compound; symmetry; system; theory; remark; result
MnAlSi(110); I4mm; 4.2 Å film; vdW-DF-C09; -; total magnetic moment per atom 0.7 Bohr magnetons per atom
V10Mn; C2/m; -; PBEsol; -; lowest optical-branch frequency at the BZ center (negative for an imaginary mode) 125.1 cm^-1
Fe4NiAl3; Cmmm; -; PET-OMat-S (machine-learned potential); -; elastic Debye temperature θ_D 418.7 K
Mg3Ir2Ag; -; (110) film, about 11 Å thick (on the ordered crystal's own axes), with Pd for the outermost Ag; r2SCAN; -; near-Fermi-level density of states (DOS, window half-width ≈ 0.2 eV) 0.418 states/eV per atom
LaBrI2(001); P21/m; 15.0 Å film; HSE06; -; calculated band-gap energy 3.7 eV
BaAg2SiSe2Te2(100); C2; 7.3 Å film; HSE06; -; EA 3.3 eV
In2SeS; Pmn21; -; r2SCAN+D3(BJ)-ATM+SOC; -; formation energy from the elements -0.7 eV/atom
BaCuBi; P63/mmc; neutral Cu monovacancy (VCu), 24-atom cell; HSE06; -; "calculated widest gap in the density of states around E_F 0.214 eV; calculated E_LUMO − E_HOMO 0.000 eV"
LaIrSiN; P4/nmm; O substituting for N, 1 in 8; r2SCAN; -; "a-axis lattice constant 4.021 Å; c-axis lattice parameter 8.202 Å; d_avg (doped site to nearest atom) 1.730 Å; lattice volume change on a per-atom basis -0.030 %"
PbSn2Te3; Immm; -; r2SCAN; -; "a-axis lattice constant 4.544 Å; unit cell dimension b 6.426 Å; c-axis lattice parameter 13.64 Å"
CdZn4SeTe4; Cm; Hg substituting for Cd, 1 in 5; r2SCAN+D3(BJ); doubtful: it includes the strain energy of another functional's geometry; energy of substitution 0.8 eV
SrZn2; P63/mmc; -; SOGGA; -; calculated band-gap energy 0.0 eV
Ni2In3; P-3m1; Cd substituting for Ni, 1 in 12; HSE12s; -; near-Fermi-level density of states (DOS, window half-width ≈ 0.4 eV) 0.238 states/eV per atom
ZrNb2MoS8; Pmm2; -; r2SCAN+D3(BJ); -; volume 20 Å^3/atom
BaZrO3; I4/mcm; Ge substituting for O (4-fold site), 1 in 24; PBEsol+SOC; -; "total spin moment m_s of the cell 1.992 μB; highest spin moment of any atom 0.615 μB; magnitude of the largest atomic orbital magnetic moment 0.021 μB"
TiSi2; P3212; Zn substituting for Ti, 1 in 9; SCAN+rVV10; doubtful: the average over energy may be far from the value at the Fermi level itself, and can even change the other way; near-Fermi-level density of states (DOS, window half-width ≈ 0.4 eV) 0.365 states/eV per atom
PbSnPo2; R-3m; -; PET-MAD-S 1.6 (machine-learned potential); -; volume 36 Å^3/atom
PbCdSe2(10-10); P63mc; 7.3 Å film; r2SCAN; -; E_surf 0.2 J m⁻²
ZrTi2Nb2N5(110); I4mm; 8.7 Å film; HSEsol; -; work function 2.5 eV
RhBiS; P213; -; r2SCAN; -; "strong-absorption onset (α = 10 μm⁻¹) 1.135 eV; power reflection coefficient at 589 nm 51.04 %; optical constant n at 589 nm 3.677; imaginary part of the refractive index at 589 nm 2.857; optical constant n at 193 nm 1.336; imaginary part of the refractive index at 193 nm 1.634"
Mg2RuIrZn2; Pm; -; r2SCAN; -; total magnetic moment per atom 0.1 Bohr magnetons per atom
Ag4In4Te3Se5; P1; -; PBEsol; -; volume 29 Å^3/atom
B4PAs2Sb; Cm; -; PBEsol; -; "longitudinal acoustic velocity (polycrystalline average) 7.620 km s⁻¹; speed of sound (shear waves, polycrystal) 4.865 km s⁻¹; elastic Debye temperature θ_D 660.7 K"
MnFeAl2; Cmcm; -; r2SCAN; -; "near-Fermi-level density of states (DOS, window half-width ≈ 0.4 eV) 0.643 states/eV per atom; degree of spin polarisation around E_F -40.61 %; highest spin moment of any atom 3.235 μB"
HfTa2Si2; P4/mbm; neutral Ta vacancy, 30-atom cell; r2SCAN; -; near-Fermi-level density of states (DOS, window half-width ≈ 0.4 eV) 0.317 states/eV per atom
As2S2Se; P21/c; isolated sheet, 1 layer; LDA; -; EA 3.9 eV
MgTb; Pm-3m; -; mBEEF; doubtful: it includes the strain energy of another functional's geometry; formation energy from the elements 0.0 eV/atom
HfZrS3Se; C2/m; -; HSE06+D3; -; volume 24 Å^3/atom
Hf3SSeTe4; P3m1; neutral Te vacancy (site 3 of 4), 36-atom cell, from the pure elements; PET-OMat-S (machine-learned potential); doubtful: it includes the strain energy of another functional's geometry; energy of formation 2.7 eV
Y3MnAl3Ge2; P-62m; -; r2SCAN; not the ground state; "near-Fermi-level density of states (DOS, window half-width ≈ 0.2 eV) 0.471 states/eV per atom; degree of spin polarisation around E_F -17.18 %; highest spin moment of any atom 3.083 μB"
Al5PAsSb3(010); Imm2; 4.2 Å film; HSE12; doubtful: it includes the strain energy of another functional's geometry; E_surf 0.6 J m⁻²
La2RuNi3Si4; P-4m2; Cu at the Ru position (CuRu), 1 in 4; BEEF-vdW; -; near-Fermi-level density of states (DOS, window half-width ≈ 0.4 eV) 0.545 states/eV per atom